In₃GaAl₂As₆ (space group #8), neutral missing Al atom (site 1 of 2), supercell size: 36 atoms by LDA -> computed width of the largest electronic gap close to EF 0.215 eV, computed electronic gap between occupied and empty levels 0.000 eV
SnO₂ (space group #12) by r²SCAN+SOC -> computed band gap Eg 2.07 eV [experiment: SnO2 (phase not stated): band gap = 3.5 eV (approximate value, undoped n-type)]
CoAl₄ (space group #139), neutral interstitial C atom, supercell size: 25 atoms by HSE06 -> N(E) within ~0.4 eV of EF 0.288 states/eV per atom
LaSc₅Zn₄ (101) surface (space group #123), film thickness 9.8 Å by LDA -> WF 3.66 eV
MgSnSb (space group #1), neutral missing Sn atom (site 2 of 2), supercell size: 24 atoms, reference: pure elements by HSE06 (remark: doubtful: it includes the strain energy of another functional's geometry) -> E_form 1.70 eV
FeCo2Ga (space group Fm-3m), Cr substituting for Fe, 1 in 8 by PET-OMat-S (machine-learned potential) -> substitution energy 0.63 eV
Ir₄AlIn₂Sn₃ (space group #10) by r2SCAN -> D_calc 12.25 g/cm3, average nearest-neighbor distance 2.664 Å, lattice parameter along the a axis 5.567 Å, cell length b 4.388 Å, c lattice constant 7.667 Å, lattice angle β of the conventional cell 90.18 °
awaruite (Ni₃Fe), Ge substituting for Ni, 1 of 24 replaced by r2SCAN -> N(E) within ~0.4 eV of EF 0.671 states/eV per atom, spin polarisation near the Fermi level -57.54 %, largest atomic spin magnetic moment 3.228 Bohr magnetons
Pt₅Pd₄ (space group #71) by rMS-RPBEl -> computed band gap Eg 0.00 eV
Zr4IrPt (space group P4/mcc), (101) surface, 8.4 Å film by r2SCAN -> average nearest-neighbor distance 2.678 Å, extent of the slab's atomic coordinates along the surface normal 7.000 Å, separation of the closest pair of atoms 2.600 Å
TaCl₃Br (space group #71), neutral missing Br atom, supercell size: 30 atoms by PBE0 (remark: doubtful) -> computed width of the largest electronic gap close to EF 1.855 eV
RbTlS (112̄0) surface (space group #156), film thickness 10.7 Å by HSE06 -> computed band gap Eg 2.23 eV
Fe₂Zr₂CSi₂ (100) surface (space group #12), film thickness 11.9 Å by PET-OMat-S (machine-learned potential) -> surface energy 2.70 J m⁻²
MgVCo₂ (110) surface (space group #123), film thickness 4.0 Å by PBEsol -> total magnetic moment per atom 0.00 Bohr magnetons per atom
Si4C (space group C2), B substituting for C, 1 in 8 by r²SCAN+rVV10 -> computed width of the largest electronic gap close to EF 0.617 eV, computed electronic gap between occupied and empty levels 0.000 eV [experiment: Si0.8C0.2 (alloy, amorphous): band gap = 2.0 eV (film, plasma-deposited from SiH4 and C2H4)]
Y₂ZnIn (space group #225) by r2SCAN -> lattice parameter along the a axis 7.340 Å
InB4P3Sb2 (space group Cm) by HSE06 (remark: doubtful) -> computed band gap Eg 0.40 eV
L12 Fe₃Ge, Cu substituting for Fe, 1 of 24 replaced by r2SCAN -> N(E) within ~0.4 eV of EF 0.465 states/eV per atom, spin polarisation near the Fermi level -13.59 %, total magnetization of the cell 60.39 Bohr magnetons, largest atomic spin magnetic moment 2.777 Bohr magnetons
ordered MoSe₀.₅Te₁.₅ (space group #10), 2D sheet, layer count 2 by HSE06 -> computed band gap Eg 1.44 eV
hcp Al by TASK -> N(E) within ~0.2 eV of EF 0.358 states/eV per atom, Fermi velocity averaged over the Fermi surface 15.20 10⁵ m/s
SnSb₂Te₄ (space group #166), S substituting for Te (3-fold site), 1 of 16 replaced by r²SCAN+rVV10 -> substitution energy -0.07 eV
InGa₃Al₂As₆ (100) surface (space group #5), film thickness 18.2 Å by r2SCAN -> E_vac − E_VBM 5.31 eV
TaRh (001) surface (space group #129), film thickness 6.0 Å by PBEsol+DMFT -> maximum long-time d-shell magnetic moment in the paramagnetic phase 0.020 Bohr magnetons, largest instantaneous d-shell moment m_inst 1.264 Bohr magnetons, mass enhancement factor 1.023
In₄AlP₄As (space group #119) by r2SCAN (remark: without LO-TO splitting) -> highest Γ-point phonon frequency 408 cm-1
Zr₃PdAu₂Zn₃ (101̄0) surface (space group #189), film thickness 12.9 Å by HISS -> computed band gap Eg 0.00 eV
ordered Si₀.₅Sn₀.₅ (001) surface (space group #58), H-terminated 10.6 Å slab by r2SCAN -> electron affinity (EA) 3.40 eV
CeNi₂Al₃ (space group #191), neutral Ce on the Ni site, supercell size: 36 atoms by PBEsol -> N(E) within ~0.4 eV of EF 1.503 states/eV per atom
MgZn₂SeTe₂ (space group #156) by LDA -> computed width of the largest electronic gap close to EF 0.460 eV, computed electronic gap between occupied and empty levels 0.460 eV
Hf2TaIr (space group P4/mmm), neutral Ta-on-Ir antisite, 32-atom cell by mBEEF -> N(E) within ~0.4 eV of EF 0.924 states/eV per atom
Ru4Sb3AsS4 (space group P1) by PET-OMAD-S (machine-learned potential) -> bulk elastic modulus 138 GPa
YZnPS, neutral Zn vacancy in a sheet, 32-atom cell, from the pure elements by HSE06 (remark: doubtful: it includes the strain energy of another functional's geometry) -> E_form 2.88 eV
A15 Mo₃Si (space group #223), Li substituting for Si, 1 of 8 replaced by HSE06 (remark: doubtful) -> substitution energy 2.20 eV